{"formula": "hydrogen-passivated Si(100)-2×1 surface with one H bonded to each dimer Si atom", "case": "reaction Si-H* + ZrCl4 → Si-Cl* + ZrHCl3 (ligand's swap with surface hydrogen), 1.18 nm² surface cell", "xc": "HSE06-D3(BJ)//r2SCAN+rVV10", "remark": "its k-points omit Γ, so the gap may be too wide", "energy of the slab's lowest unoccupied state relative to the vacuum level after reaction and removal of any gas-phase product [eV]": -3.61}